First-principles data

crystal & symmetry & theory & calculated E_gap [eV] \\
\hline
Zn4HgTe5 & Imm2 & PBE0@PBE & 1.99 \\
Mg3ZnS4 & Pm-3m & rSCAN & 0.60 \\